Simulation summary

Task: estimate the DD-RSH-CAM result for Cu_i in ordered Hf0.5Zr0.5O2 (Cmmm, orthorhombic) (remark: a lower state may be missing; this method missed its lab check on levels).
Answer: zero phonon line (hole capture at charge +1) 4.01 eV, relaxation energy (hole capture at charge +1) 1.57 eV, mean phonon energy (hole capture at charge +1) 58 meV, classical barrier to nonradiative capture (hole capture at charge +1) 0.94 eV, emission peak if radiative (hole capture at charge +1) 2.44 eV and emission width at 300 K (hole capture at charge +1) 0.79 eV

Task: estimate the rev-vdW-DF2 result for CH2CHCH2 adlayer on the Ir(211) surface (slab area 1.09 × 10⁻¹⁴ cm² per cell).
Answer: work function (0.9 per nm²) 4.86 eV, mean Bader charge per adsorbate (0.9 per nm²) -0.07 e, work function (1.8 per nm²) 4.35 eV, mean Bader charge per adsorbate (1.8 per nm²) -0.11 e, work function (2.7 per nm²) 4.35 eV and mean Bader charge per adsorbate (2.7 per nm²) -0.16 e

Q: What does detailed balance with unit sticking on rev-vdW-DF2 give for the CH2CH2CH2CH2CH2 ring adsorbed on Rh(111) (remark: this method missed its lab check on binding energies)?
A: The log10 of the desorption rate constant in s⁻¹ (200 °C) is 9.3, the log10 of the desorption rate constant in s⁻¹ (300 °C) is 10.5 and the log10 of the desorption rate constant in s⁻¹ (400 °C) is 11.3.

Task: estimate the transition-state theory on r2SCAN+rVV10 (no better than guessing on published processes) result for the initial uptake of tricarbonyl(2,3-dimethylbutadiene)ruthenium after the inhibitor bis(dimethylamino)dimethylsilane (100 Pa; a layer with a one-molecule gap in each cell wherever it stays) on pair of bare Ru(0001) and, as its reference, amorphous SiO2 with 4.1 OH/nm² (precursor supplied at 10 Pa) (remark: this method missed its lab check on sticking probabilities; first steps on ideal surfaces, not a film's selectivity; one patch of a glass that a learned potential made; the slab has a lower form; this approach missed its lab check on selectivity; uptake on Ru(0001) may be too high; uptake on SiO2 may be too high).
Answer: log10 of the uptake rate on Ru(0001) over that on SiO2 (150 °C) 23.7, log10 of the uptake rate on Ru(0001) over that on SiO2 (250 °C) 20.6 and log10 of the uptake rate on Ru(0001) over that on SiO2 (350 °C) 18.5